First-principles data

crystal	case	theory	remark	result
otherwise clean Si(001)-2x1 strained in plane by −1.5%	reaction BH2* → BH* + H* (decomposition of an adsorbed fragment; the group's H moves to a surface Si atom that is three or more bonds from its site, and its B atom bonds to a surface Si atom that is two bonds from its site) at the two atoms of one dimer (Si-BH2 and Si-H), 2.29 nm² slab cell	r²SCAN+rVV10	this method missed its lab check on barriers; a lower path may exist; a state with two lone dangling bonds may have a lower, spin-polarized form; the surface rearranged as it relaxed	reaction barrier referenced to the starting point of the path 1.88 eV; reverse activation energy 2.42 eV
F_O defect in amorphous InGaZnO<sub>4</sub>	mean over 5 sites with 1 In + 1 Ga + 1 Zn around the replaced O	HSE06	a learned potential made the glass; not checked against measurements; some sites trap no further electrons; some of its traps are shallow in r2SCAN, and may ionise in a larger cell	transition level ε(+1/-1) measured down from the CBM -0.91 eV
gas-phase protolysis Ir(MeCp)(cod) + HCl → Ir(cod)Cl + MeCpH	MeCpH: 1-methylcyclopentadiene, cod: 1,5-cyclooctadiene	ωB97X-D3(BJ)	-	R_Ir–C (reacting bond in reactant 1) 2.20 angstrom; Mayer bond index for the Ir-C bond that reacts in the first reactant 1.95; Hirshfeld partial charge on the Ir atom of the first reactant 0.19 e; bond distance d(H–Cl) (reactant 2, reacting bond) 1.28 angstrom; Mayer bond order of the reacting H-Cl bond in the second reactant 0.99
bixbyite yttrium(III) oxide	Sr substituting for Y, Wyckoff 8a site, 6-fold coordinated by O, mean neighbour distance 2.28 Å	DD-RSH-CAM	a lower state may be missing; the carriers may be the host's own; a charge may not be stable; a further charge may be stable; this method missed its lab check	highest stable defect charge state 1 e